| Formula | Case | Functional | Highest occupied one-electron energy level at an internuclear separation of 0.45 Å [eV] | Highest occupied one-electron energy level at an internuclear separation of 0.5 Å [eV] | Highest occupied one-electron energy level at an internuclear separation of 0.6 Å [eV] | Highest occupied one-electron energy level at an internuclear separation of 0.7 Å [eV] | Highest occupied one-electron energy level at an internuclear separation of 0.8 Å [eV] | Highest occupied one-electron energy level at an internuclear separation of 0.9 Å [eV] |
|---|---|---|---|---|---|---|---|---|
| Ta + Hg system (two neutral atoms in free space) | lowest electronic state found | scalar-relativistic r²SCAN | -3.34 | -3.91 | -4.18 | -4.35 | -4.48 | -4.48 |